Lu6Y6Ni2CuGa3Ge6 (Pm) was studied in r²SCAN (remark: the magnetic order is undecided), where its largest site-resolved magnetic moment equals 0.08 μ_B, its magnetisation μ_0M equals 0.02 T and its abs(P(E_F)) equals 7 %.

The (01-12) face of BiSe2 (bismuth diselenide) (P-3m1, No. 164) was studied in r2SCAN+rVV10, where its γ_surf equals 0.22 J/m2.

Within r²SCAN, ZrPd16Au8Zn11Al12 (P-3m1) is found to have a shear modulus G of 37 GPa and an elastic modulus of 103 GPa.

RbLaZnTe3 (Cmcm) was studied in r²SCAN, where its density equals 4.94 g cm⁻³, its formation energy with respect to competing phases equals 13 meV/atom and its cohesion energy equals 3.51 eV/atom.